Au2(SeO3)2(SeO4) in Cmc21, Ru on Se's site / the study of a defect (r2SCAN+rVV10, against HSE06's band edges) / ΔHf of the defect at EF = E_VBM + Eg/2 in its most favorable growth limit: 0.77 eV
ordered GeSe0.5S0.5 in Pmc2_1, Si replacing S / the study of a defect (r2SCAN+rVV10, against HSE06's band edges) / ΔHf of the defect at EF = E_VBM + Eg/2 in its most favorable growth limit: 2.82 eV
wurtzite gallium nitride in P6_3mc, Cu replacing Ga / the study of a defect (r2SCAN, against HSE06's band edges) / ΔHf of the defect at EF = E_VBM + Eg/2 in its most favorable growth limit: 3.97 eV
BeZnGe2N4 in I-4, Ir replacing Ge / the study of a defect (r2SCAN, against HSE06's band edges) / ΔHf of the defect at EF = E_VBM + Eg/2 in its most favorable growth limit: 6.16 eV / defect formation energy at mid-gap on the lowest-energy site under the most favorable growth conditions: 6.16 eV
TiSi2O6 in C2/c, Sn on Ti's site / the study of a defect (r2SCAN, against HSE06's band edges, with one trapped carrier's self-interaction removed) / ΔHf of the defect at EF = E_VBM + Eg/2 in its most favorable growth limit: 0.24 eV / defect formation energy at mid-gap on the lowest-energy site under the most favorable growth conditions: 0.24 eV
CdCuAgGeSe4 in I-4, Na in an interstitial position / the study of a defect (r2SCAN, against HSE06's band edges) / ΔHf of the defect at EF = E_VBM + Eg/2 in its most favorable growth limit: 1.23 eV / interstitial formation energy at mid-gap (elemental reference): -0.89 eV
Ga5Sc3O12 in Ia-3d, As in an interstitial position / the study of a defect (r2SCAN, against HSE06's band edges) / ΔHf of the defect at EF = E_VBM + Eg/2 in its most favorable growth limit: 5.07 eV / interstitial formation energy at mid-gap (elemental reference): 5.07 eV
Ag2HgSiTe2Se2 in C2, Cr on Si's site / the study of a defect (r2SCAN+rVV10, against HSE06's band edges) / ΔHf of the defect at EF = E_VBM + Eg/2 in its most favorable growth limit: 1.16 eV
ordered CdSe0.25S0.75 in Pmn2_1, As replacing S / the study of a defect (r2SCAN+rVV10, against HSE06's band edges, with one trapped carrier's self-interaction removed) / ΔHf of the defect at EF = E_VBM + Eg/2 in its most favorable growth limit: 1.17 eV
dry ice (carbon dioxide), Br in an interstitial position / the study of a defect (r2SCAN+rVV10, against HSE06's band edges) / ΔHf of the defect at EF = E_VBM + Eg/2 in its most favorable growth limit: 3.60 eV / interstitial formation energy at mid-gap (elemental reference): 2.52 eV
zircon-type scandium phosphate in I4_1/amd, Mn in an interstitial position / the study of a defect (r2SCAN, against HSE06's band edges) / ΔHf of the defect at EF = E_VBM + Eg/2 in its most favorable growth limit: 2.66 eV / interstitial formation energy at mid-gap (elemental reference): 2.25 eV
Mg3HgS4 in P-43m, interstitial Cu / the study of a defect (r2SCAN, against HSE06's band edges) / ΔHf of the defect at EF = E_VBM + Eg/2 in its most favorable growth limit: 0.31 eV / interstitial formation energy at mid-gap (elemental reference): 0.18 eV
Ta3O6N in Cm, Tc replacing Ta / the study of a defect (r2SCAN, against HSE06's band edges) / ΔHf of the defect at EF = E_VBM + Eg/2 in its most favorable growth limit: 3.49 eV
hexagonal lanthana in P-3m1, N in an interstitial position / the study of a defect (r2SCAN, against HSE06's band edges) / ΔHf of the defect at EF = E_VBM + Eg/2 in its most favorable growth limit: 4.36 eV / interstitial formation energy at mid-gap (elemental reference): 3.33 eV
SrZn2O3 in Immm, interstitial Co / the study of a defect (r2SCAN, against HSE06's band edges) / ΔHf of the defect at EF = E_VBM + Eg/2 in its most favorable growth limit: 2.14 eV / interstitial formation energy at mid-gap (elemental reference): 2.14 eV
Sc2Mo3O12 (scandium molybdate) in Pbcn, Co in an interstitial position / the study of a defect (r2SCAN, against HSE06's band edges) / ΔHf of the defect at EF = E_VBM + Eg/2 in its most favorable growth limit: -0.38 eV / interstitial formation energy at mid-gap (elemental reference): -0.50 eV